Calculated properties

[r²SCAN+rVV10] NbSBr2 (space group C2) (remark: doubtful: it includes the strain energy of another functional's geometry): enthalpy of formation = -1.17 eV/atom